| formula | space group | case | theory | remark | result |
|---|---|---|---|---|---|
| ordered Ge0.5Sn0.5O2 | P63mc | - | DFT-r2SCAN | doubtful | hole conductivity effective mass (directional harmonic mean) 2.928 m0 |
| ScAl3O6 | Cm | (100) in-plane biaxial strain of +3.6% | DFT-PBEsol | - | hole conductivity effective mass (directional harmonic mean) 4.453 m0; strain energy 22.93 meV/atom; mean in-plane stress (negative in compression) 9.752 GPa |
| ScBN2 | R3m | - | DFT-PBEsol | - | hole conductivity effective mass (directional harmonic mean) 2.596 m0 |
| SrZnOTe | Cmcm | - | DFT-r2SCAN | - | hole conductivity effective mass (directional harmonic mean) 0.382 m0 |
| ZrGeSi4N8 | Pm | (001) in-plane biaxial strain of -2.4% | GFN1-xTB (tight binding) | doubtful | hole conductivity effective mass (directional harmonic mean) 2.227 m0 |
| La3Ti2N3O4 | I-4m2 | (001) in-plane biaxial strain of -3% | DFT-PBEsol | - | hole conductivity effective mass (directional harmonic mean) 0.649 m0; strain energy 24.89 meV/atom; mean in-plane stress (negative in compression) -10.28 GPa |
| InGaS3 | R32 | - | r²SCAN+D3(BJ)-ATM | - | hole conductivity effective mass (directional harmonic mean) 0.656 m0 |
| ordered Sc0.5In0.5N | R-3m | uniaxial strain ∥ [0001]: +1.5% | DFT-PBE | - | hole conductivity effective mass (directional harmonic mean) 0.428 m0; strain energy 2.624 meV/atom; σ (uniaxial, tension positive) 4.582 GPa |
| SnGeSi4O12 | C2 | - | revPBE+D3 | - | hole conductivity effective mass (directional harmonic mean) 3.140 m0 |
| ordered Si0.5Ge0.5 | R-3m | +1.5% biaxial strain in (0001), no Poisson relaxation | DFT-PBEsol | doubtful: the gap is so narrow that the bands may be inverted | hole conductivity effective mass (directional harmonic mean) 0.090 m0 |
| Al4SbAs2P | P-42m | - | revPBE | - | hole conductivity effective mass (directional harmonic mean) 0.230 m0 |
| In5ScN6 | P31m | keeping the In5AlN6 lattice | r²SCAN+D3(BJ)-ATM | - | hole conductivity effective mass (directional harmonic mean) 0.443 m0 |
| ordered In0.2Al0.8Sb | R3m | under 3 GPa | r²SCAN+rVV10 | - | hole conductivity effective mass (directional harmonic mean) 0.220 m0 |
| Ba2CaAs2 | Cmc21 | (001) in-plane biaxial strain of +2.4% | PBE+D3 | - | hole conductivity effective mass (directional harmonic mean) 0.547 m0 |
| SnSi4C5 | Imm2 | +0.5% biaxial strain in the (001) plane | DFT-PBEsol | - | hole conductivity effective mass (directional harmonic mean) 0.591 m0; strain energy 0.640 meV/atom; mean in-plane stress (negative in compression) 1.869 GPa |
| Ga2BAl3N6 | P31m | -1% biaxial strain in the (0001) plane | DFT-PBEsol | - | hole conductivity effective mass (directional harmonic mean) 0.609 m0; strain energy 3.362 meV/atom; mean in-plane stress (negative in compression) -5.319 GPa |
| lead zirconate titanate 50/50 (Pb2ZrTiO6) | P4/mmm | under 9 GPa | DFT-PBE | - | hole conductivity effective mass (directional harmonic mean) 0.433 m0 |
| strontium aluminum niobate (Sr2AlNbO6) | P4/mmm | - | DFT-PBE | doubtful | hole conductivity effective mass (directional harmonic mean) 1.384 m0 |
| Al3As2Sb | P3m1 | +1.5% biaxial strain in (10-10), no Poisson relaxation | DFT-r2SCAN | - | hole conductivity effective mass (directional harmonic mean) 0.250 m0; strain energy 5.627 meV/atom; mean in-plane stress (negative in compression) 2.328 GPa |
| ordered W0.5Mo0.5Se2 | P-6m2 | (0001) in-plane biaxial strain of +0.5% | GFN1-xTB (tight binding) | - | hole conductivity effective mass (directional harmonic mean) 0.652 m0; strain energy 0.531 meV/atom; mean in-plane stress (negative in compression) 0.862 GPa |
| GeSi2N4 | Pm | -2% uniaxial strain along [001] | DFT-PBE | - | hole conductivity effective mass (directional harmonic mean) 1.186 m0; strain energy 3.840 meV/atom; σ (uniaxial, tension positive) -5.033 GPa |
| Pb2O3 | P21/c | - | DFT-PBE | - | hole conductivity effective mass (directional harmonic mean) 2.470 m0 |
| Sn2PtS5Se | P3m1 | -1% uniaxial strain along [0001] | DFT (LDA) | doubtful: the gap is so narrow that the bands may be inverted | hole conductivity effective mass (directional harmonic mean) 0.910 m0 |
| GaAlN2 | Pmn21 | +2.4% uniaxial strain along [100] | DFT (LDA) | - | hole conductivity effective mass (directional harmonic mean) 0.595 m0 |